Calculated properties

Within DFT (r2SCAN), S on O's site next to a vacancy of O in wurtzite ZnO [P63mc] (charge 0, atom: Zn with 2 O at 2.00 Å, 1 S at 2.27 Å and 2 Zn at 2.63 to 2.64 Å, 1.6 Å from the defect) is found to have a Bader charge of Zn (ground state) of 0.79 e and a change in the Bader charge of Zn (from the perfect crystal) of -0.48 e.
Vanadium (V, which isn't a vacancy) on Ga's site in InGaZnO4 [P2/m] (Ga and Zn ordered in rows, charge +2, atom: Zn with 5 O at 1.96 to 2.27 Å, 3.4 Å from the defect) was studied in DFT (r2SCAN), where its Bader charge of Zn (ground state) equals 1.35 e and its change in the Bader charge of Zn (from the perfect crystal) equals 0.02 e.
Within DFT (r2SCAN), an extra zinc atom in a low-density model of amorphous SiO₂ (net charge +2, mean of per-cell minimum-energy sites) (remark: the glass is a bond-switching model) is found to have a Bader charge of Zn of 1.42 e and a net spin moment of 0 μB.
Zn on Al's site at the intrinsic stacking fault on (111) in AlAs [F-43m] (charge -1) was studied in DFT (r2SCAN), where its Bader charge of Zn (on the site nearest the fault plane) equals 0.62 e, its distance from Zn to its nearest atom (on the site nearest the fault plane) equals 2.458 Å, its Bader charge of Zn (far from the fault) equals 0.61 e and its distance from Zn to its nearest atom (far from the fault) equals 2.453 Å.
Within DFT (r2SCAN), Zn replacing Ru at the I1 fault, (0001) plane, in Ru [P6₃/mmc] is found to have a Bader charge of Zn (on the site nearest the fault plane) of 0.31 e, a distance from Zn to its nearest atom (on the site nearest the fault plane) of 2.684 Å, a Bader charge of Zn (far from the fault) of 0.32 e, a distance from Zn to its nearest atom (far from the fault) of 2.661 Å and a relaxation volume (far from the fault) of 0.3 Å³.
Within r2SCAN+rVV10, one Zn atom on suspended graphene with a tetravacancy of one C and its three nearest neighbours, mono-H-terminated at all 6 rim atoms (adsorbed state, relaxed) is found to have a Bader charge of Zn of 0.03 e, a Hirshfeld moment of Zn of 0.00 μB, a net spin moment of 2 μB, a shortest Zn-H distance of 3.20 Å and a shortest Zn-C distance of 3.43 Å.
Within DFT (r2SCAN), a single Zn impurity in OSG (SiCOH) with a CH3/Si ratio of 1 (defect charge 0, ensemble average over cells) (remark: the glass is a bond-switching model) is found to have a Bader charge of Zn (at the transition state of migration) of 0.28 e, a net spin moment (at the transition state of migration) of 0 μB, a distance from Zn to its nearest atom (at the transition state of migration) of 2.21 Å and a strain energy of the glass (at the transition state of migration) of 1.47 eV.
Zn/1H-WSe₂ free-standing monolayer with one Se2 double vacancy, both Se atoms of a column removed (one Zn atom) (adsorbed state, relaxed) was studied in r2SCAN+rVV10, where its Bader charge of Zn equals 0.17 e, its Hirshfeld moment of Zn equals 0.63 μB, its net spin moment equals 2 μB and its shortest Zn-W distance equals 2.80 Å.
one Zn atom on a free-standing trigonal-prismatic (1H) MoSe₂ monolayer with two adjacent Se top-bottom pairs missing (adsorbed state, relaxed) was studied in r2SCAN+rVV10, where its Bader charge of Zn equals 0.28 e, its Hirshfeld moment of Zn equals 0.00 μB, its net spin moment equals 0 μB, its shortest Zn-Se distance equals 2.44 Å and its shortest Zn-Mo distance equals 2.46 Å.
A Zn atom occupying a Zr lattice site (ZnZr) in ZrN [Fm3̄m] was studied in DFT (r2SCAN), where its Bader charge of Zn equals 1.16 e, its magnetic moment of Zn equals 0.0 μB, its relaxation volume equals -2.6 Å³ and its shortest Zn-N distance equals 2.28 Å.
an extra Zn atom in organosilicate glass (SiCOH) with CH₂ as a quarter of its bridges (net charge 0, mean of per-cell minimum-energy sites) was studied in DFT (r2SCAN) (remark: the glass is a bond-switching model), where its Bader charge of Zn equals 0.86 e and its net spin moment equals 0 μB.
Substitutional Zn on the Ga site at the (111) intrinsic stacking fault in GaAs [F4̄3m] (q = -1) was studied in r2SCAN (VASP), where its Bader charge of Zn (on the site nearest the fault plane) equals 0.6 e, its shortest Zn-As distance (on the site nearest the fault plane) equals 2.443 Å, its displacement of Zn off its site (on the site nearest the fault plane) equals 0.02 Å, its Bader charge of Zn (far from the fault) equals 0.5 e, its shortest Zn-As distance (far from the fault) equals 2.433 Å and its displacement of Zn off its site (far from the fault) equals 0.01 Å.
amorphous BN (sp²-bonded) containing one interstitial Zn atom (defect charge 0, ensemble average over cells) was studied in DFT (r2SCAN) (remark: the glass is a bond-switching model), where its Bader charge of Zn (at the start of migration) equals 0.81 e, its net spin moment (at the start of migration) equals 0 μB, its distance from Zn to its nearest atom (at the start of migration) equals 1.94 Å and its strain energy of the glass (at the start of migration) equals 1.22 eV.
A Zn atom (in C2H5Zn; bonded to C, and to 3 Ir of the surface) of reacted ZnEt2 (split into C2H5Zn (on Ir) and C2H5 (on Ir)) on Ir(111), with a quarter layer of O in fcc hollows (2×2) (coverage 0.98 per nm²) was studied in r2SCAN on r2SCAN+rVV10 geometries (remark: other products may be lower), where its Bader charge of Zn (ground state) equals 0.68 e, its Bader charge of Zn (with the core hole, counting its charge) equals 1.07 e and its adsorbate's gain of Bader electrons with the core hole (which overstates the charge transfer) equals 0.64.
Within DFT (r2SCAN), a H–Zn defect pair (Hᵢ–Zn_Ga) in monoclinic Ga₂O₃ (charge 0, on the Ga site with 4 O at 1.84 to 1.87 Å, atom: Zn with 4 O at 1.87 to 2.05 Å, part of the defect) is found to have a Bader charge of Zn (ground state) of 1.31 e.
Within r2SCAN on r2SCAN+rVV10 geometries, a Zn atom (bonded to 2 Cl, and to 2 O of the surface) of intact adsorbed ZnCl2 on hydroxyl-terminated α-Al₂O₃(0001) at a bridging OH coverage of 15.3 nm⁻² (θ = 0.73 nm⁻²) is found to have a Bader charge of Zn (ground state) of 1.22 e, a Bader charge of Zn (with the core hole, counting its charge) of 1.79 e and an adsorbate's gain of Bader electrons with the core hole (which overstates the charge transfer) of 0.18.
Within DFT (r2SCAN), Zn_i in amorphous Ta₂O₅ (defect charge +2, ensemble average over cells) (remark: a learned potential made the glass) is found to have a Bader charge of Zn (at the start of migration) of 1.41 e, a net spin moment (at the start of migration) of 0 μB, a distance from Zn to its nearest atom (at the start of migration) of 1.94 Å and a strain energy of the glass (at the start of migration) of 1.90 eV.
Within DFT (r2SCAN), Zn on Al's site at the I2 stacking fault on (0001) in AlN [P63mc] (charge -1) is found to have a Bader charge of Zn (on the site nearest the fault plane) of 1.07 e, a distance from Zn to its nearest atom (on the site nearest the fault plane) of 2.016 Å, a Bader charge of Zn (far from the fault) of 1.10 e and a distance from Zn to its nearest atom (far from the fault) of 2.016 Å.
an extra Zn atom in amorphous MgAl2O4 (charge +2, mean over cells) was studied in DFT (r2SCAN) (remark: a learned potential made the glass), where its Bader charge of Zn (at the start of migration) equals 1.29 e, its net spin moment (at the start of migration) equals 0 μB, its distance from Zn to its nearest atom (at the start of migration) equals 1.98 Å and its strain energy of the glass (at the start of migration) equals 2.92 eV.
Within DFT (r2SCAN), Zn_i in amorphous Si₄O₅N₂ (net charge +1, mean of per-cell minimum-energy sites) (remark: a learned potential made the glass; charge or spin leaves the guest in some cells) is found to have a Bader charge of Zn of 0.92 e and a net spin moment of 1 μB.
Zn on Ga's site next to a vacancy of N in wurtzite GaN [P63mc] (charge +2, atom: Zn with 3 N at 1.93 to 1.94 Å, part of the defect) was studied in DFT (r2SCAN), where its Bader charge of Zn (ground state) equals 1.01 e.
Within DFT (r2SCAN), an extra Zn atom in amorphous Ta4N5 (relaxed from the largest voids, mean over sites) (remark: a learned potential made the glass) is found to have a Bader charge of Zn (at rest) of 0.47 e, a Bader volume of Zn (at rest) of 12.8 Å³, a magnetic moment of Zn (at rest) of 0.0 μB and a distance from Zn to its nearest atom (at rest) of 2.02 Å.
Within DFT (r2SCAN), Zn_i in amorphous Al₂O₃ (defect charge +2, ensemble average over cells) (remark: a learned potential made the glass) is found to have a Bader charge of Zn (at the transition state of migration) of 1.28 e, a net spin moment (at the transition state of migration) of 0 μB, a distance from Zn to its nearest atom (at the transition state of migration) of 1.87 Å and a strain energy of the glass (at the transition state of migration) of 4.05 eV.
A Zn atom (in C2H5Zn; bonded to C, and to Ge of the surface) of reacted ZnEt2 (split into C2H5Zn (on Ge) and C2H5 (on Si)) on Si₀.₅Ge₀.₅(100)-2×1 with 1 ML of H (one on every dimer atom) (θ = 0.82 nm⁻²) was studied in r2SCAN on r2SCAN+rVV10 geometries (remark: one random arrangement of the alloy; other products may be lower), where its Bader charge of Zn (ground state) equals 0.58 e, its Bader charge of Zn (with the core hole, counting its charge) equals 0.94 e and its adsorbate's gain of Bader electrons with the core hole (which overstates the charge transfer) equals 0.48.
Zn_i in amorphous Al₃O₃N (net charge 0, mean of per-cell minimum-energy sites) was studied in DFT (r2SCAN) (remark: a learned potential made the glass), where its Bader charge of Zn equals -0.01 e and its net spin moment equals 0 μB.
Within DFT (r2SCAN), one extra Zn atom in phosphosilicate glass whose P:Si atomic ratio is 1:8 (defect charge 0, ensemble average over cells) (remark: the glass is a bond-switching model; an electronic state is unsure) is found to have a Bader charge of Zn (at the transition state of migration) of 0.57 e, a net spin moment (at the transition state of migration) of 0 μB, a distance from Zn to its nearest atom (at the transition state of migration) of 2.20 Å and a strain energy of the glass (at the transition state of migration) of 2.58 eV.
an extra Zn atom in porous organosilicate dielectric (SiCOH) with 2 CH3 : 3 Si (defect charge 0, ensemble average over cells) was studied in DFT (r2SCAN) (remark: the glass is a bond-switching model), where its Bader charge of Zn (at the transition state of migration) equals 0.04 e, its net spin moment (at the transition state of migration) equals 0 μB, its distance from Zn to its nearest atom (at the transition state of migration) equals 3.05 Å and its strain energy of the glass (at the transition state of migration) equals 0.01 eV.
Within DFT (r2SCAN), vacancy-mediated migration of Zn in RuAl [Pm3̄m] (Ru-site substitutional–vacancy pair, vacancy also on the Ru site) is found to have a Bader charge of Zn (in the lowest state) of -0.39 e, a magnetic moment of Zn (in the lowest state) of 0.0 μB, a relaxation volume (in the lowest state) of 0.6 Å³, a shortest Zn-Al distance (in the lowest state) of 2.66 Å and a shortest Zn-Ru distance (in the lowest state) of 2.84 Å.
Within r2SCAN (VASP), substitutional Zn on the Au site at the (111) intrinsic stacking fault in Au [Fm3̄m] is found to have a Bader charge of Zn (on the site nearest the fault plane) of 0.7 e, a shortest Zn-Au distance (on the site nearest the fault plane) of 2.876 Å, a displacement of Zn off its site (on the site nearest the fault plane) of 0.01 Å, a Bader charge of Zn (far from the fault) of 0.7 e, a shortest Zn-Au distance (far from the fault) of 2.876 Å and a displacement of Zn off its site (far from the fault) of 0.00 Å.
Within DFT (r2SCAN), an extra Zn atom in amorphous Al2SiO5 (charge +2, mean over cells' lowest sites) (remark: a learned potential made the glass) is found to have a Bader charge of Zn of 1.40 e and a net spin moment of 0 μB.
Zn_i in amorphous LaAlO₃ (net charge 0, mean of per-cell minimum-energy sites) was studied in DFT (r2SCAN) (remark: a learned potential made the glass), where its Bader charge of Zn equals 0.17 e and its net spin moment equals 0 μB.
Within r2SCAN (VASP), substitutional Zn on the In site at the (111) intrinsic stacking fault in InAs [F4̄3m] (q = -1) is found to have a Bader charge of Zn (on the site nearest the fault plane) of 0.6 e, a shortest Zn-As distance (on the site nearest the fault plane) of 2.490 Å, a displacement of Zn off its site (on the site nearest the fault plane) of 0.00 Å, a Bader charge of Zn (far from the fault) of 0.6 e, a shortest Zn-As distance (far from the fault) of 2.488 Å and a displacement of Zn off its site (far from the fault) of 0.00 Å.